{"formula": "Cl1 N1 Pa1", "sg": "No. 59", "xc": "r2SCAN+rVV10 shifted to the HSE06 gap", "refractive index at long wavelengths": 2.75, "electronic permittivity": 7.56, "refractive index at 589 nm": 2.40, "birefringence at long wavelengths": 0.771, "birefringence at 589 nm": 1.480, "onset of direct absorption at 1 per μm [eV]": 1.61}
{"formula": "TlW(PO4)2", "sg": "P-1", "xc": "r2SCAN+U shifted to the HSE06 gap", "refractive index at long wavelengths": 1.94, "electronic permittivity": 3.76, "refractive index at 589 nm": 1.95, "birefringence at long wavelengths": 0.047, "birefringence at 589 nm": 0.228, "onset of direct absorption at 1 per μm [eV]": 1.82}
{"formula": "InAlS2", "sg": "C2/m", "xc": "r2SCAN+rVV10 shifted to the HSE06 gap", "refractive index at long wavelengths": 2.54, "electronic permittivity": 6.47, "refractive index at 589 nm": 2.87, "birefringence at long wavelengths": 0.329, "birefringence at 589 nm": 0.669, "onset of direct absorption at 1 per μm [eV]": 2.19}
{"formula": "C₁₁H₁₃BrO₂Se", "sg": "No. 9", "xc": "r2SCAN+rVV10 shifted to the HSE06 gap", "refractive index at long wavelengths": 1.80, "electronic permittivity": 3.23, "refractive index at 589 nm": 1.84, "birefringence at long wavelengths": 0.295, "birefringence at 589 nm": 0.331, "Abbe number": 22}
{"formula": "Co1 F6 Hf1", "sg": "No. 148", "xc": "r2SCAN+U shifted to the HSE06 gap", "refractive index at long wavelengths": 1.48, "electronic permittivity": 2.19, "refractive index at 589 nm": 1.49, "birefringence at long wavelengths": 0.002, "birefringence at 589 nm": 0.002, "Abbe number": 75}
{"formula": "O3 Ti2", "sg": "No. 12", "xc": "r2SCAN+U shifted to the HSE06 gap", "refractive index at long wavelengths": 2.54, "electronic permittivity": 6.45, "refractive index at 589 nm": 2.93, "birefringence at long wavelengths": 0.208, "birefringence at 589 nm": 0.278, "onset of direct absorption at 1 per μm [eV]": 2.13, "experimental value": "O3 Ti2 (R-3c): electronic permittivity = 31.2 (in the basal plane, IR reflectance oscillator fit)"}
{"formula": "Ba1 La1 Sb2 Te6", "sg": "No. 14", "xc": "r2SCAN+rVV10 shifted to the HSE06 gap", "refractive index at long wavelengths": 4.44, "electronic permittivity": 19.7, "refractive index at 589 nm": 4.17, "birefringence at long wavelengths": 1.415, "birefringence at 589 nm": 1.123, "onset of direct absorption at 1 per μm [eV]": 0.93}
{"formula": "Na3CrH6", "sg": "R-3", "xc": "r2SCAN shifted to the HSE06 gap", "refractive index at long wavelengths": 1.71, "electronic permittivity": 2.94, "refractive index at 589 nm": 1.75, "birefringence at long wavelengths": 0.005, "birefringence at 589 nm": 0.006, "Abbe number": 28}
{"formula": "Cr1 La2 N5 Ta1", "sg": "No. 4", "xc": "r2SCAN shifted to the HSE06 gap", "refractive index at long wavelengths": 3.11, "electronic permittivity": 9.70, "refractive index at 589 nm": 3.28, "birefringence at long wavelengths": 0.361, "birefringence at 589 nm": 0.718, "onset of direct absorption at 1 per μm [eV]": 1.36}
{"formula": "Cu2 Mn1 S4 Si1", "sg": "No. 121", "xc": "r2SCAN shifted to the HSE06 gap", "refractive index at long wavelengths": 2.49, "electronic permittivity": 6.19, "refractive index at 589 nm": 2.64, "birefringence at long wavelengths": 0.029, "birefringence at 589 nm": 0.035, "Abbe number": 12}
{"formula": "Ca1 Ga3 La1 O7", "sg": "No. 35", "xc": "r2SCAN shifted to the HSE06 gap", "refractive index at long wavelengths": 1.81, "electronic permittivity": 3.28, "refractive index at 589 nm": 1.84, "birefringence at long wavelengths": 0.048, "birefringence at 589 nm": 0.050, "Abbe number": 42}
{"formula": "O8 Pu1 S2 Tl1", "sg": "No. 12", "xc": "r2SCAN shifted to the HSE06 gap", "refractive index at long wavelengths": 1.65, "electronic permittivity": 2.73, "refractive index at 589 nm": 1.67, "birefringence at long wavelengths": 0.039, "birefringence at 589 nm": 0.040, "Abbe number": 64}
{"formula": "Ag1 Bi1 Br6 Na2", "sg": "No. 146", "xc": "r2SCAN shifted to the HSE06 gap + SOC", "refractive index at long wavelengths": 2.14, "electronic permittivity": 4.57, "refractive index at 589 nm": 2.33, "birefringence at long wavelengths": 0.022, "birefringence at 589 nm": 0.038, "Abbe number": 5.3}
{"formula": "Bi2 Ca1 Cs2 Yb1", "sg": "No. 115", "xc": "r2SCAN+rVV10 shifted to the HSE06 gap", "refractive index at long wavelengths": 2.46, "electronic permittivity": 6.05, "refractive index at 589 nm": 2.63, "birefringence at long wavelengths": 0.030, "birefringence at 589 nm": 0.065, "onset of direct absorption at 1 per μm [eV]": 1.75}
{"formula": "Tl2Fe2Br7", "sg": "Cm", "xc": "r2SCAN+U+rVV10 shifted to the HSE06 gap", "refractive index at long wavelengths": 1.96, "electronic permittivity": 3.85, "refractive index at 589 nm": 2.08, "birefringence at long wavelengths": 0.021, "birefringence at 589 nm": 0.022, "onset of direct absorption at 1 per μm [eV]": 2.53}
{"formula": "Al1 Ga1 Sb2", "sg": "No. 122", "xc": "r2SCAN+rVV10 shifted to the HSE06 gap", "refractive index at long wavelengths": 3.40, "electronic permittivity": 11.6, "refractive index at 589 nm": 4.33, "birefringence at long wavelengths": 0.009, "birefringence at 589 nm": 0.002, "onset of direct absorption at 1 per μm [eV]": 1.65}
{"formula": "Au2 F8 Pb1", "sg": "No. 97", "xc": "r2SCAN shifted to the HSE06 gap", "refractive index at long wavelengths": 1.71, "electronic permittivity": 2.93, "refractive index at 589 nm": 1.75, "birefringence at long wavelengths": 0.116, "birefringence at 589 nm": 0.128, "Abbe number": 29}
{"formula": "S3 Si1 Sn1", "sg": "No. 14", "xc": "r2SCAN+rVV10 shifted to the HSE06 gap", "refractive index at long wavelengths": 2.58, "electronic permittivity": 6.65, "refractive index at 589 nm": 2.79, "birefringence at long wavelengths": 0.167, "birefringence at 589 nm": 0.289, "onset of direct absorption at 1 per μm [eV]": 2.60}
{"formula": "C₆H₁₈I₄N₂Pb", "sg": "No. 14", "xc": "r2SCAN+rVV10 shifted to the HSE06 gap", "refractive index at long wavelengths": 1.99, "electronic permittivity": 3.98, "refractive index at 589 nm": 2.11, "birefringence at long wavelengths": 0.051, "birefringence at 589 nm": 0.094, "Abbe number": 9.4}
{"formula": "Ca2 Fr1 O10 Ta3", "sg": "No. 123", "xc": "r2SCAN shifted to the HSE06 gap", "refractive index at long wavelengths": 1.96, "electronic permittivity": 3.86, "refractive index at 589 nm": 2.00, "birefringence at long wavelengths": 0.057, "birefringence at 589 nm": 0.057, "Abbe number": 35}
{"formula": "Be3 Cs2 S4", "sg": "No. 72", "xc": "r2SCAN shifted to the HSE06 gap", "refractive index at long wavelengths": 2.06, "electronic permittivity": 4.26, "refractive index at 589 nm": 2.12, "birefringence at long wavelengths": 0.030, "birefringence at 589 nm": 0.031, "Abbe number": 29}
{"formula": "C₃₄H₂₄Cl₂O₆", "sg": "No. 2", "xc": "r2SCAN+rVV10 shifted to the HSE06 gap", "refractive index at long wavelengths": 1.87, "electronic permittivity": 3.50, "refractive index at 589 nm": 1.96, "birefringence at long wavelengths": 0.519, "birefringence at 589 nm": 0.645, "Abbe number": 11}
{"formula": "H12 Mo1 N4 O4 Pd1", "sg": "No. 141", "xc": "r2SCAN+rVV10 shifted to the HSE06 gap", "refractive index at long wavelengths": 1.73, "electronic permittivity": 3.01, "refractive index at 589 nm": 1.76, "birefringence at long wavelengths": 0.055, "birefringence at 589 nm": 0.060, "Abbe number": 39}
{"formula": "B1 O3 Sm1", "sg": "No. 2", "xc": "r2SCAN shifted to the HSE06 gap", "refractive index at long wavelengths": 1.81, "electronic permittivity": 3.28, "refractive index at 589 nm": 1.83, "birefringence at long wavelengths": 0.103, "birefringence at 589 nm": 0.108, "Abbe number": 59}
{"formula": "Ho1 S8 Tl4 Tm3", "sg": "No. 166", "xc": "r2SCAN+rVV10 shifted to the HSE06 gap", "refractive index at long wavelengths": 2.59, "electronic permittivity": 6.71, "refractive index at 589 nm": 2.76, "birefringence at long wavelengths": 0.095, "birefringence at 589 nm": 0.118, "onset of direct absorption at 1 per μm [eV]": 3.33}
{"formula": "double perovskite NaLa₂RuO₆", "xc": "r2SCAN shifted to the HSE06 gap", "refractive index at long wavelengths": 2.22, "electronic permittivity": 4.92, "refractive index at 589 nm": 2.33, "birefringence at long wavelengths": 0.050, "birefringence at 589 nm": 0.068, "Abbe number": 12}
{"formula": "Al1 Co5 O8", "sg": "No. 166", "xc": "r2SCAN+U shifted to the HSE06 gap", "refractive index at long wavelengths": 2.26, "electronic permittivity": 5.12, "refractive index at 589 nm": 2.38, "birefringence at long wavelengths": 0.020, "birefringence at 589 nm": 0.015, "Abbe number": 14}
{"formula": "Cs1 P1 Pb1 S4", "sg": "No. 62", "xc": "r2SCAN+rVV10 shifted to the HSE06 gap", "refractive index at long wavelengths": 2.31, "electronic permittivity": 5.34, "refractive index at 589 nm": 2.43, "birefringence at long wavelengths": 0.079, "birefringence at 589 nm": 0.117, "Abbe number": 14}
{"formula": "P1 S4 Sb1", "sg": "No. 2", "xc": "r2SCAN+rVV10 shifted to the HSE06 gap", "refractive index at long wavelengths": 2.52, "electronic permittivity": 6.37, "refractive index at 589 nm": 2.72, "birefringence at long wavelengths": 0.185, "birefringence at 589 nm": 0.250, "onset of direct absorption at 1 per μm [eV]": 2.88}
{"formula": "Li4NCl", "sg": "R-3m", "xc": "r2SCAN shifted to the HSE06 gap", "refractive index at long wavelengths": 1.90, "electronic permittivity": 3.61, "refractive index at 589 nm": 1.98, "birefringence at long wavelengths": 0.045, "birefringence at 589 nm": 0.036, "Abbe number": 14}
{"formula": "Br2 K1 Na1", "sg": "No. 166", "xc": "r2SCAN+rVV10 shifted to the HSE06 gap", "refractive index at long wavelengths": 1.65, "electronic permittivity": 2.73, "refractive index at 589 nm": 1.68, "birefringence at long wavelengths": 0.003, "birefringence at 589 nm": 0.003, "Abbe number": 37}
{"formula": "C₄H₈Cl₂O₂Sn", "sg": "No. 14", "xc": "r2SCAN+rVV10 shifted to the HSE06 gap", "refractive index at long wavelengths": 1.67, "electronic permittivity": 2.80, "refractive index at 589 nm": 1.69, "birefringence at long wavelengths": 0.072, "birefringence at 589 nm": 0.074, "Abbe number": 46}